Compound & Space group & Method & Remark & Energy of mixing from Se and S in the C2221 structure [meV/atom] \\
\hline
Se3S & P1 & DFT-LDA & doubtful: it includes the strain energy of another functional's geometry & 22.68 \\